DFT results

Sc2Se3 in Pnma, orthorhombic was studied in rev-vdW-DF2, where its lowest zone-center optical phonon frequency (negative if imaginary) equals 57.70 cm⁻¹, its E_onset (α = 10 μm⁻¹) equals 1.376 eV, its R at 589 nm equals 41.91 %, its refractive index at 589 nm equals 4.390, its k at 589 nm equals 1.085 and its refractive index at 193 nm equals 1.355.

Pb3Cd2Se2Te3 in Immm, orthorhombic was studied in MACE-MPA-0 (machine-learned potential), where its lowest zone-center optical phonon frequency (negative if imaginary) equals -80.06 cm⁻¹.

Within MACE-MPA-0 (machine-learned potential), NbMnAl in P63/mmc, hexagonal is found to have a lowest zone-center optical phonon frequency (negative if imaginary) of -78.30 cm⁻¹.

Nb5VCoCu in Pmm2, orthorhombic was studied in PET-OMat-S (machine-learned potential), where its lowest zone-center optical phonon frequency (negative if imaginary) equals 95.39 cm⁻¹.

Within PET-OMAD-S (machine-learned potential), InGa2Al4P7 in Imm2, orthorhombic is found to have a lowest zone-center optical phonon frequency (negative if imaginary) of 51.91 cm⁻¹.

Within PBEsol, CaCrH6 in R-3, rhombohedral is found to have a lowest zone-center optical phonon frequency (negative if imaginary) of -687.4 cm⁻¹.

SrCuMnGe2 in I-4m2, tetragonal was studied in MACE-MPA-0 (machine-learned potential), where its lowest zone-center optical phonon frequency (negative if imaginary) equals 79.54 cm⁻¹.

CaInZnSi2 in I-4m2 was studied in HISS, where its lowest zone-center optical phonon frequency (negative if imaginary) equals 78.57 cm⁻¹.

Within PBEsol, WIr2Co in Ama2, orthorhombic is found to have a lowest zone-center optical phonon frequency (negative if imaginary) of 99.75 cm⁻¹.

ordered InP0.875Sb0.125 in P-4m2, tetragonal was studied in PET-OMAD-S (machine-learned potential), where its lowest zone-center optical phonon frequency (negative if imaginary) equals 51.34 cm⁻¹.

Within PBEsol, Zr4MoC4 in I4/m is found to have a lowest zone-center optical phonon frequency (negative if imaginary) of 186.4 cm⁻¹.

Within PBEsol, Ta8Ru3Zn in P4/mmm, tetragonal is found to have a lowest zone-center optical phonon frequency (negative if imaginary) of 44.35 cm⁻¹.

HfFe2In in P4/mmm, tetragonal was studied in r2SCAN (remark: doubtful), where its lowest zone-center optical phonon frequency (negative if imaginary) equals 97.46 cm⁻¹.

Within PBEsol, Cs3PoF in Pm-3m is found to have a lowest zone-center optical phonon frequency (negative if imaginary) of 34.83 cm⁻¹, a mean high-frequency relative permittivity of 4.566, a polarization-averaged long-wavelength refractive index of 2.137 and a birefringence (n_e − n_o) of 0.000.

Within HSE06, Rh7Co in Fm-3m, cubic (remark: not the ground state) is found to have a lowest zone-center optical phonon frequency (negative if imaginary) of 122.5 cm⁻¹.

Within PET-OMat-S (machine-learned potential), Ca2NCl in R-3m, rhombohedral is found to have a lowest zone-center optical phonon frequency (negative if imaginary) of 119.0 cm⁻¹.

Cd3Hg2SeTe4 in R3m was studied in SevenNet-0 (machine-learned potential), where its lowest zone-center optical phonon frequency (negative if imaginary) equals 16.09 cm⁻¹.

TiMnPd6 in P4/mmm, tetragonal was studied in PET-OMat-S (machine-learned potential), where its lowest zone-center optical phonon frequency (negative if imaginary) equals 96.47 cm⁻¹.

Within PET-MAD-S 1.6 (machine-learned potential), UCu5 in F-43m, cubic is found to have a lowest zone-center optical phonon frequency (negative if imaginary) of 95.07 cm⁻¹.

Within PBEsol, KHgS in C2/m, monoclinic is found to have a lowest zone-center optical phonon frequency (negative if imaginary) of 47.52 cm⁻¹.

Within PBEsol, Pb4SbBr5 in C2/m, monoclinic is found to have a lowest zone-center optical phonon frequency (negative if imaginary) of 14.65 cm⁻¹.

Within MACE-MPA-0 (machine-learned potential), RuCu4Al2 in I4mm, tetragonal is found to have a lowest zone-center optical phonon frequency (negative if imaginary) of 61.58 cm⁻¹.

YCuTe2 in P-3m1, trigonal was studied in AM05+U, where its lowest zone-center optical phonon frequency (negative if imaginary) equals 55.75 cm⁻¹.

C3H6N8O6 in P-1, triclinic (under 1 GPa) was studied in rVV10, where its lowest zone-center optical phonon frequency (negative if imaginary) equals 40.55 cm⁻¹.

Within PBEsol, MnRu2PtNi4 in P4/mmm, tetragonal is found to have a lowest zone-center optical phonon frequency (negative if imaginary) of 114.8 cm⁻¹.

Within PBEsol, PtGeTe in Pca21, orthorhombic is found to have a lowest zone-center optical phonon frequency (negative if imaginary) of 84.77 cm⁻¹.

Within EAM (force field), CoPtPdNi5 in P4/mmm, tetragonal is found to have a lowest zone-center optical phonon frequency (negative if imaginary) of 100.8 cm⁻¹.

Ga5Sn3 in P4/mmm, tetragonal was studied in HSE06 (remark: doubtful: it relaxed to a cell whose proportions differ from the given one's by over 8%), where its lowest zone-center optical phonon frequency (negative if imaginary) equals 20.50 cm⁻¹.

SnMoS4 in Cm, monoclinic was studied in rVV10, where its lowest zone-center optical phonon frequency (negative if imaginary) equals -25.43 cm⁻¹.

Y2FePt3Si4 in P-4m2, tetragonal was studied in PBEsol, where its lowest zone-center optical phonon frequency (negative if imaginary) equals 75.87 cm⁻¹.

Sc5GaTe4 in I4/m, tetragonal was studied in PET-OMat-S (machine-learned potential), where its lowest zone-center optical phonon frequency (negative if imaginary) equals 52.65 cm⁻¹.

Within MACE-MPA-0 (machine-learned potential), FeCo3Ni12 in P4/mmm, tetragonal is found to have a lowest zone-center optical phonon frequency (negative if imaginary) of 87.85 cm⁻¹.